We ran r2SCAN meta-GGA on the neutral V_Al defect (site 3 of 6) in trigonal Ir₃RhAl₆ in P3m1 (30-atom cell) and found that its mean outward shift of the defect site's first shell of neighbours is -0.015 Å and its largest shift of a host atom is 0.043 Å. When the neutral Al_Ru defect (next to 4 Al, 9 Cu and 1 Ru) in trigonal Ru₂Cu₇Al₃ in P3m1 (36-atom cell) is calculated with r2SCAN meta-GGA, the mean outward shift of the defect site's first shell of neighbours is -0.002 Å and the largest shift of a host atom is 0.113 Å. When the neutral V_Ti defect (site 1 of 2) in orthorhombic Ti₃WSi₈ in C222 (24-atom cell) is calculated with r2SCAN meta-GGA, the mean outward shift of the defect site's first shell of neighbours is -0.051 Å and the largest shift of a host atom is 0.156 Å. We ran r2SCAN meta-GGA on a neutral V vacancy in Ti2VC2 in C2/m (30-atom cell) and found that its mean outward shift of the defect site's first shell of neighbours is 0.051 Å and its largest shift of a host atom is 0.107 Å. When the neutral Ga_Pd defect in cubic RuPdGa₂ in Fm3̄m (32-atom cell) is calculated with r2SCAN meta-GGA, the mean outward shift of the defect site's first shell of neighbours is 0.045 Å and the largest shift of a host atom is 0.050 Å. When the neutral V_Al defect in tetragonal MoCo₂Al in P4/mmm (32-atom cell) is calculated with r2SCAN meta-GGA, the mean outward shift of the defect site's first shell of neighbours is -0.022 Å and the largest shift of a host atom is 0.070 Å. When the neutral Sb_Ga defect in tetragonal GaAl₃As₂Sb₂ in P4̄m2 (32-atom cell) is calculated with r2SCAN meta-GGA, the mean outward shift of the defect site's first shell of neighbours is 0.269 Å and the largest shift of a host atom is 0.272 Å. When the neutral V_Ga defect (next to 4 As) in rhombohedral In₃Ga₄P₄As₃ in R3m (42-atom cell) is calculated with r2SCAN meta-GGA, the mean outward shift of the defect site's first shell of neighbours is -0.578 Å and the largest shift of a host atom is 2.163 Å. When the neutral V_O defect in cubic La₆Al₂O in Fm3̄m (36-atom cell) is calculated with r2SCAN meta-GGA, the mean outward shift of the defect site's first shell of neighbours is -0.092 Å and the largest shift of a host atom is 0.092 Å. When the neutral V_Y defect in hexagonal YRh₃Cu₂ in P6/mmm (36-atom cell) is calculated with r2SCAN meta-GGA, the mean outward shift of the defect site's first shell of neighbours is -0.049 Å and the largest shift of a host atom is 0.231 Å. We ran r2SCAN meta-GGA on the neutral V_Ag defect in hexagonal Mg₃Pd₂Ag₃ in P6̄2m (24-atom cell) and found that its mean outward shift of the defect site's first shell of neighbours is -0.015 Å and its largest shift of a host atom is 0.087 Å. We ran r2SCAN meta-GGA on the neutral V_Y defect in rhombohedral YPt₄GaAl₂ in R3̄m (32-atom cell) and found that its mean outward shift of the defect site's first shell of neighbours is -0.017 Å and its largest shift of a host atom is 0.080 Å. We ran r2SCAN meta-GGA on the neutral V_Ba defect in orthorhombic Ba₂Pd₃AgIn₄ in C222 (30-atom cell) and found that its mean outward shift of the defect site's first shell of neighbours is -0.054 Å and its largest shift of a host atom is 0.385 Å. We ran r2SCAN meta-GGA on a neutral Mg vacancy in CaMgIn in Pnma (24-atom cell) and found that its mean outward shift of the defect site's first shell of neighbours is -0.042 Å and its largest shift of a host atom is 0.206 Å. We ran r2SCAN meta-GGA on the neutral Si_C defect in monoclinic Ge₅Si₂C in Cm (32-atom cell) and found that its mean outward shift of the defect site's first shell of neighbours is 0.287 Å and its largest shift of a host atom is 0.294 Å. We ran r2SCAN meta-GGA on the neutral V_W defect in orthorhombic SrCa₂WN₄ in Pmn2₁ (32-atom cell) and found that its mean outward shift of the defect site's first shell of neighbours is -0.383 Å and its largest shift of a host atom is 1.370 Å. When the neutral V_Ag defect in trigonal PtAgF₆ in P3̄1c (48-atom cell) is calculated with r2SCAN meta-GGA, the mean outward shift of the defect site's first shell of neighbours is 0.047 Å and the largest shift of a host atom is 0.130 Å. When the neutral W_Mo defect in orthorhombic WMoRu₅Co in Amm2 (32-atom cell) is calculated with r2SCAN meta-GGA, the mean outward shift of the defect site's first shell of neighbours is 0.001 Å and the largest shift of a host atom is 0.003 Å. We ran r2SCAN meta-GGA on the neutral V_Ni defect (site 1 of 3) in tetragonal Y₂Ni₄GeAs₃ in P4̄m2 (30-atom cell) and found that its mean outward shift of the defect site's first shell of neighbours is -0.021 Å and its largest shift of a host atom is 0.059 Å. We ran r2SCAN meta-GGA on the neutral V_Rh defect in orthorhombic Nb₂RhAu₂ in Immm (35-atom cell) and found that its mean outward shift of the defect site's first shell of neighbours is -0.010 Å and its largest shift of a host atom is 0.073 Å. We ran r2SCAN meta-GGA on a neutral Ge-on-Ru antisite (site 3 of 3) in Sc6Ru5Ge in Immm (24-atom cell) (remark: doubtful: the result may have an error that comes from the set-up or the analysis) and found that its mean outward shift of the defect site's first shell of neighbours is 0.034 Å. When a neutral Ag vacancy in KAg2SbSe4 in I-42m (32-atom cell) is calculated with r2SCAN meta-GGA, the mean outward shift of the defect site's first shell of neighbours is 0.014 Å and the largest shift of a host atom is 0.513 Å. When the neutral V_Ge defect (next to 1 Ge, 2 Rh and 2 Ru) in tetragonal La₂Ru₃RhGe₄ in P4̄m2 (30-atom cell) is calculated with r2SCAN meta-GGA, the mean outward shift of the defect site's first shell of neighbours is -0.054 Å and the largest shift of a host atom is 0.098 Å. We ran r2SCAN meta-GGA on the neutral Ge_Mn defect in orthorhombic Cu₂MnGeS₄ in Pmn2₁ (32-atom cell) and found that its mean outward shift of the defect site's first shell of neighbours is 0.147 Å and its largest shift of a host atom is 0.284 Å.